Simulation summary

[DFT-LDA] In2ScAl5N8 (Cm): cell volume per atom = 12 Å^3/atom
[PET-OMat-S (machine-learned potential)] Ru4Cu3Al3 (Cm): formation enthalpy = -0.2 eV atom⁻¹
[GGA-PBEsol] Mg3Hg2STe4 (R3m) (remark: without LO-TO splitting): highest Γ-point phonon frequency = 283 1/cm
[MGGAC] NiRu3Co2 (Amm2), +4.5% biaxial strain parallel to (100): magnetization M = 0.8 μ_B/atom
[MACE-MPA-0 (machine-learned potential)] KAcCl4 (R-3m): cell volume per atom = 33 Å^3/atom
[GGA-PBEsol] HfSiSe (P4/nmm), +2% biaxial strain parallel to (100) (remark: doubtful): total energy per atom referenced to zero strain = 8.841 meV per atom
[MACE-MPA-0 (machine-learned potential)] Hf4InC3 (P63/mmc) (remark: without LO-TO splitting): highest Γ-point phonon frequency = 629 1/cm
[GGA-PBEsol] PbSi4O9 (P-6c2): frequency of the lowest Γ-point optical mode (negative values denote imaginary frequencies) = 16.83 1/cm, relative permittivity ε_r (electronic contribution, averaged over directions) = 3.382, direction-averaged n(0) = 1.839, signed birefringence (n_ε − n_ω) = -0.071